First-principles data

[rev-vdW-DF2//r2SCAN+rVV10] a-Al2O3 with a surface OH coverage of 7.2 per nm², reaction WF6 → WF5* + F* at a full inhibitor layer of aniline (bound by aniline + OH* → C6H6N* + H2O; 4.5 per nm²), less one molecule per cell,, 1.11 nm² supercell (remark: not checked against measurements; one patch of a glass that a learned potential made; the slab has a lower form): ΔE_rxn (separated reactants → adsorbed products) = -0.13 eV
[rev-vdW-DF2] CH2CHCHCH2* → CH2CHCHCH* + H* on Ru(0001) (remark: not checked against measurements): reaction energy E_rxn, non-interacting separate adsorbates = -0.31 eV
[ωB97M-V//r2SCAN+rVV10] Si(001)-(2×1)-H surface, reaction SiHSiH3(g) + H* → SiH2(SiH3)* (insertion in a surface bond) at a surface Si atom, 2.36 nm² surface cell (remark: not checked against measurements; a structure isn't fully relaxed): reaction energy from separated reactants to product = -2.79 eV
[RPBE//rev-vdW-DF2] MoCl* → Mo* + Cl* on I-precovered Mo(110) (6.2 I/nm²), surface cell area 1.12 nm² (remark: this method puts whole depositions too far uphill): reaction energy E_rxn, non-interacting separate adsorbates = -0.11 eV
[r2SCAN+rVV10] a-SiO2, reaction Si-O + H2O → Si-OH + H-O of one molecule with one Si-O bond, lowest obtained in a survey of bonds of the same type (remark: this method missed its lab check on reaction energies; a learned potential made the glass): reaction energy ΔE referenced to the isolated molecule and the bare glass, negative if favorable = -0.89 eV
[r2SCAN+rVV10//rev-vdW-DF2] splitting of surface-bound AlH2(acac) into AlH2* and acac* at Rh(111), acac: acetylacetonate (remark: this method puts whole depositions too far uphill; a bond is so stretched that an adsorbate may be little more than its pieces; the slab's lower magnetic state isn't used): reaction energy E_rxn, non-interacting separate adsorbates = 0.75 eV
[RPBE//rev-vdW-DF2] *TiCl4 + *AlH2 → *AlH2Cl + *TiCl3 on Al-terminated Al3Ti(110) (remark: this method puts whole depositions too far uphill): reaction energy E_rxn, non-interacting separate adsorbates = -0.10 eV
[RPBE//rev-vdW-DF2] the reaction IrF6* + H* → IrF5* + HF* on Al/Ir-terminated IrAl(110) (remark: this method puts whole depositions too far uphill; the surface itself rearranges): reaction energy E_rxn, non-interacting separate adsorbates = -1.38 eV
[rev-vdW-DF2//r2SCAN+rVV10] bare W(110), reaction [C5H4N]* + MoF6 → F* + [C5H4N]MoF5* at a full inhibitor layer of pyridine (bound by pyridine → C5H4N* + ½ H2; 4.7 per nm²), 1.48 nm² cell (remark: not checked against measurements): ΔE_rxn (separated reactants → adsorbed products) = -0.56 eV
[optB88-vdW//rev-vdW-DF2] the reaction CHOH* → CH* + OH* on Cu(111) (remark: not checked against measurements): reaction energy E_rxn, non-interacting separate adsorbates = -0.15 eV
[RPBE//rev-vdW-DF2] reaction SiCl* → Cl* + Si* on Si-terminated TiSi(210) (axes b < c < a) (remark: not checked against measurements): reaction energy E_rxn, non-interacting separate adsorbates = -0.32 eV
[RPBE//rev-vdW-DF2] the reaction CNH2* → CNH* + H* on Si-terminated C49-TiSi2(021) (axes a < c < b) (remark: not checked against measurements): reaction energy E_rxn, non-interacting separate adsorbates = 0.02 eV
[RPBE//rev-vdW-DF2] reaction Al(hfac)Cl* → Al(hfac)* + Cl* on Al-terminated θ-CuAl2(001), hfac: hexafluoroacetylacetonate (remark: this method puts whole depositions too far uphill): reaction energy E_rxn, non-interacting separate adsorbates = 0.81 eV
[rev-vdW-DF2] the reaction SiHCl* → SiCl* + H* on Ni/Si-terminated NiSi(010) (axes b < a < c) (remark: not checked against measurements): reaction energy E_rxn, non-interacting separate adsorbates = -0.30 eV
[optB88-vdW//r2SCAN+rVV10] β-phase Si3N4 (0001) facet with areal densities [Si-H] = 6.0 nm⁻² and [NH] = 6.0 nm⁻², reaction N-H* + HfCl4 → N-HfCl3* + HCl, 1.50 nm² supercell (remark: not checked against measurements): net reaction energy with reactants and products at infinite separation = 0.22 eV
[r2SCAN+rVV10//rev-vdW-DF2] dissociation of adsorbed MoBr into adsorbed Mo and Br on Si-terminated tetragonal MoSi2(112) (remark: this method puts whole depositions too far uphill): reaction energy E_rxn, non-interacting separate adsorbates = 0.70 eV